First-principles data

Q: What does TASK give for trigonal Hf₂NbSe₂Te₄ in P3m1, #156?
A: The density of states within about 0.2 eV of the Fermi level is 0.321 states/eV per atom.

Q: What does HSE06 hybrid DFT give for Pt3C in P6322 (remark: doubtful: it includes the strain energy of another functional's geometry)?
A: The formation energy is 0.3 eV per atom.

Q: What does DFT-LDA give for Kr in Fm-3m (at 2 GPa)?
A: The calculated band gap is 7.0 eV.
In experiments on Kr (solid) at ambient pressure, the band gap is 11.6 eV (direct).

Q: What does PET-OMAD-S+D3(BJ) (machine-learned potential) give for monoclinic C₆H₃Br₃ in C2/c, #15?
A: The volume is 15 Å³ per atom.

Q: What does RS-DDH give for monoclinic GeH₄ (germane) in C2/c, #15?
A: The onset of strong absorption (10 per μm) is 4.657 eV, the reflectance at 589 nm is 11.34 %, the refractive index at 589 nm is 2.015, the extinction coefficient at 589 nm is 0.000, the refractive index at 193 nm is 1.932 and the extinction coefficient at 193 nm is 1.256.

Task: estimate the r2SCAN meta-GGA result for orthorhombic Ta₅Al in Cmmm, #65.
Answer: volume 18 Å³ per atom

Q: What does HSE06@PBE give for hexagonal SnC (tin carbide) in P6₃mc, #186 (-0.8% uniaxial strain along [11-20])?
A: The calculated smallest direct gap is 1.574 eV.

Task: estimate the r2SCAN meta-GGA result for tetragonal Hf₄CO in I4₁md, #109.
Answer: volume 16 Å³ per atom

Q: What does AM05 give for trigonal Ca₃SrNb₂O₉ in P3̄m1, #164?
A: The electron effective mass is 0.81 electron masses.

Task: estimate the bond-order (force field) result for cubic Cd₄Te₃Se in P4̄3m, #215 (+0.8% biaxial strain in the (001) plane).
Answer: energy relative to the unstrained cell 0.693 meV/atom and mean in-plane stress, positive in tension 0.431 GPa

Task: estimate the DFT-LDA result for wolframite-type InVO4 in P2/c (+2% biaxial strain in the (100) plane).
Answer: calculated smallest direct gap 1.535 eV

Task: estimate the HSE06 hybrid DFT result for tetragonal LaRu₂Zn₂C in P4/mmm, #123.
Answer: elastic constant C33 228.8 GPa, elastic constant C44 75.90 GPa, Poisson's ratio (Hill average) 0.247, longitudinal speed of sound in a polycrystal 5.760 km/s, transverse speed of sound in a polycrystal 3.340 km/s and elastic Debye temperature 440.2 K

Q: What does RPA@r2SCAN give for tetragonal WRu₂Ga in P4/mmm, #123?
A: The formation energy is -0.2 eV per atom.

Task: estimate the DFT (PBEsol) result for monoclinic KMgCuS₂ in P2/c, #13.
Answer: electron effective mass 0.72 electron masses

Task: estimate the DD-PBE0 result for monoclinic Sc₂BiSbSe₆ in Cm, #8 (+3% shear strain between [001] and [010]).
Answer: calculated smallest direct gap 1.383 eV

Task: estimate the MACE-MPA-0+D3(BJ) (machine-learned potential) result for monoclinic C₃H₅AuClN in P2₁/m, #11.
Answer: lowest optical phonon at the zone centre (negative if imaginary) 30.86 cm⁻¹

Task: estimate the HSE06 hybrid DFT result for Cd3HgZn4Te8 in R3m.
Answer: calculated band gap 1.2 eV

Task: estimate the HSE06 hybrid DFT result for tetragonal KNaTlPO₄ in I4̄, #82.
Answer: lattice constant a 5.931 Å, lattice constant c 7.398 Å, density 4.613 g/cm³ and mean distance to the nearest neighbour 1.968 Å

Q: What does r2SCAN meta-GGA give for trigonal Ge₆SSe₃Te₂ in P3m1, #156 (+3% biaxial strain in the (0001) plane)?
A: The electron effective mass is 0.29 electron masses.

Q: What does PET-OMat-S (machine-learned potential) give for monoclinic Y₂C₃N₆ in C2/m, #12?
A: The shear modulus (Hill average) is 45.33 GPa, the Young's modulus (Hill average) is 117.9 GPa, the Poisson's ratio (Hill average) is 0.300, the longitudinal speed of sound in a polycrystal is 6.772 km/s, the transverse speed of sound in a polycrystal is 3.618 km/s and the elastic Debye temperature is 511.9 K.

Task: estimate the SOGGA result for tetragonal Ti₃Pd₅ in P4/mmm, #123 (-2.4% uniaxial strain along [100]).
Answer: volume 15 Å³ per atom

Task: estimate the TM result for cubic ScNi₂Cd in Fm3̄m, #225 (on the lattice of ScPd2Cd).
Answer: magnetic moment 0.0 μB per atom

Task: estimate the rVV10 result for orthorhombic Si₂H₆O₂S in Cmcm, #63.
Answer: calculated smallest direct gap 3.213 eV

Task: estimate the HSE06 hybrid DFT result for orthorhombic Pb₂Bi₂S₇ in Imma, #74 (remark: doubtful: it includes the strain energy of another functional's geometry).
Answer: formation energy 0.0 eV per atom

Task: estimate the DFT (PBEsol) result for monoclinic Si₅GeN₈ in Cc, #9.
Answer: formation energy -1.1 eV per atom

Q: What does r2SCAN meta-GGA give for orthorhombic RuCrSb₂ in Pmc2₁, #26 (spins parallel)?
A: The volume is 19 Å³ per atom.

Q: What does HISS give for hexagonal FeCo₄Pt in P6/mmm, #191?
A: The calculated band gap is 0.0 eV.

Q: What does PET-MAD-S 1.6 (machine-learned potential) give for rhombohedral Cd₃ZnSe₄ in R3m, #160?
A: The volume is 27 Å³ per atom.

Q: What does SevenNet-0 (machine-learned potential) give for orthorhombic In₅MnPt₆ in Immm, #71 (remark: doubtful: it relaxed to a cell whose proportions differ from the given one's by over 8%)?
A: The volume is 18 Å³ per atom.

Task: estimate the DFT-LDA result for VBr3 in C2/m.
Answer: volume 25 Å³ per atom

Task: estimate the DFT-LDA result for rhombohedral Ga₂SSe₂ in R3m, #160.
Answer: density of states within about 0.2 eV of the Fermi level 0.253 states/eV per atom

Q: What does HSE06 hybrid DFT give for rhombohedral Cd₇STe₆ in R3m, #160 (+1% biaxial strain in the (0001) plane)?
A: The lattice constant a is 4.618 Å, the lattice constant c is 77.86 Å, the density is 5.488 g/cm³, the mean distance to the nearest neighbour is 2.787 Å, the shortest distance from S to its first shell of neighbours is 2.554 Å and the longest distance from S to its first shell of neighbours is 2.733 Å.